{"formula": "C2CrMo2Nb", "sg": "P3m1", "case": "Ta-on-Nb substitution, site fraction 1/4", "xc": "TASK", "remark": "doubtful: the average over energy may be far from the value at the Fermi level itself, and can even change the other way", "DOS near EF (about ±0.4 eV) [states/eV per atom]": 0.528}
{"formula": "CaTlBr3", "case": "In substituting for Ca in a sheet, 1 in 6", "xc": "GGA-PBEsol", "energy of substitution [eV]": 4.38}
{"formula": "C40 CrSi2", "case": "Re-on-Si substitution, site fraction 1/18", "xc": "LDA", "remark": "doubtful: it includes the strain energy of another functional's geometry", "energy of substitution [eV]": 3.12}
{"formula": "ordered Sr2ZnSb0.5P1.5", "sg": "Cm", "xc": "AM05", "remark": "doubtful: it includes the strain energy of another functional's geometry", "enthalpy of mixing ΔH_mix from the Ibam end members Sr2ZnSb2 and Sr2ZnP2 [meV atom⁻¹]": 24.62}